Computed values

crystal & symmetry & theory & result \\
\hline
Rb2HfSb2O6 & C2/m & HSE06 hybrid DFT & calculated E$_{g}$^dir 4.58 eV; calculated energy gap including spin-orbit interaction 4.11 eV; calculated smallest direct gap including spin–orbit coupling (SOC) 4.52 eV \\
C2H10N2O8P2Zn2 & C2/c & HSE06 hybrid DFT & calculated E$_{g}$^dir 6.32 eV; calculated energy gap including spin-orbit interaction 6.32 eV \\
NpCaNa$_{2}$Se$_{4}$ & P2/m, monoclinic & HSE06 hybrid DFT & calculated E$_{g}$^dir 2.28 eV \\
K8As2Se & Immm & r2SCAN+rVV10 & calculated E$_{g}$^dir 0.88 eV \\
NbRb$_{3}$F$_{8}$ & P6$_{3}$mc, hexagonal & HSE06 hybrid DFT & calculated E$_{g}$^dir 5.01 eV; calculated energy gap including spin-orbit interaction 4.99 eV \\
V$_{6}$MgO$_{5}$F$_{19}$ & P1, triclinic & r2SCAN+U+rVV10 & calculated E$_{g}$^dir 0.93 eV \\
AlNaRb$_{2}$Cl$_{6}$ & Fm$\bar{3}$m, cubic & HSE06 hybrid DFT & calculated E$_{g}$^dir 5.71 eV; calculated energy gap including spin-orbit interaction 5.69 eV \\
VSn$_{2}$TlF$_{8}$ & P$\bar{1}$, triclinic & HSE06 hybrid DFT & calculated E$_{g}$^dir 3.29 eV; calculated energy gap including spin-orbit interaction 3.19 eV \\
AcCe$_{2}$Rb$_{3}$S$_{6}$ & C2/m, monoclinic & HSE06 hybrid DFT & calculated E$_{g}$^dir 3.17 eV \\
Sb$_{4}$O$_{2}$S$_{3}$ & P$\bar{1}$, triclinic & HSE06 hybrid DFT & calculated E$_{g}$^dir 1.20 eV; calculated energy gap including spin-orbit interaction 1.19 eV; calculated smallest direct gap including spin–orbit coupling (SOC) 1.19 eV \\
PuLa$_{2}$Cs$_{3}$Se$_{6}$ & C2/m, monoclinic & HSE06 hybrid DFT & calculated E$_{g}$^dir 2.75 eV \\
ZnSrBaN$_{2}$ & I4mm, tetragonal & HSE06 hybrid DFT & calculated E$_{g}$^dir 1.58 eV; calculated energy gap including spin-orbit interaction 1.49 eV \\
BaCaGeSe4 & P21/m & HSE06 hybrid DFT & calculated E$_{g}$^dir 2.59 eV; calculated energy gap including spin-orbit interaction 2.39 eV \\
MnCa$_{2}$H$_{6}$ & Fm$\bar{3}$m, cubic & HSE06 hybrid DFT & calculated E$_{g}$^dir 2.14 eV \\
U$_{3}$MnK$_{2}$O$_{12}$ & R$\bar{3}$m, rhombohedral & HSE06 hybrid DFT & calculated E$_{g}$^dir 3.17 eV; calculated energy gap including spin-orbit interaction 2.64 eV \\
BiLa$_{2}$O$_{5}$ & C2, monoclinic & HSE06 hybrid DFT & calculated E$_{g}$^dir 2.50 eV; calculated energy gap including spin-orbit interaction 2.02 eV; calculated smallest direct gap including spin–orbit coupling (SOC) 2.46 eV \\
SrYbCN$_{2}$Cl$_{2}$ & Cm, monoclinic & HSE06 hybrid DFT & calculated E$_{g}$^dir 3.03 eV; calculated energy gap including spin-orbit interaction 2.36 eV; calculated smallest direct gap including spin–orbit coupling (SOC) 2.41 eV \\
ZnMgKBr$_{5}$ & C2/c, monoclinic & HSE06 hybrid DFT & calculated E$_{g}$^dir 4.77 eV; calculated energy gap including spin-orbit interaction 4.64 eV; calculated smallest direct gap including spin–orbit coupling (SOC) 4.64 eV \\
UY$_{3}$K$_{3}$Se$_{8}$ & R$\bar{3}$m, rhombohedral & HSE06 hybrid DFT & calculated E$_{g}$^dir 2.62 eV \\
Fr2PaAt6 & Fm-3m & r2SCAN+rVV10 & calculated E$_{g}$^dir 1.11 eV; calculated energy gap including spin-orbit interaction 0.92 eV \\
InGeTaS$_{5}$ & P$\bar{1}$, triclinic & HSE06 hybrid DFT & calculated E$_{g}$^dir 0.98 eV; calculated energy gap including spin-orbit interaction 0.78 eV; calculated smallest direct gap including spin–orbit coupling (SOC) 0.99 eV \\
SnCa$_{6}$O$_{8}$ & Fm$\bar{3}$m, cubic & HSE06 hybrid DFT & calculated E$_{g}$^dir 4.92 eV; calculated energy gap including spin-orbit interaction 4.90 eV; calculated smallest direct gap including spin–orbit coupling (SOC) 4.90 eV \\
Mn$_{3}$LaRa$_{4}$O$_{12}$ & R$\bar{3}$m, rhombohedral & HSE06 hybrid DFT & calculated E$_{g}$^dir 0.39 eV \\
C$_{11}$H$_{19}$N$_{4}$O$_{4}$P & P$\bar{1}$, triclinic & HSE06 hybrid DFT & calculated E$_{g}$^dir 5.28 eV; calculated energy gap including spin-orbit interaction 5.26 eV \\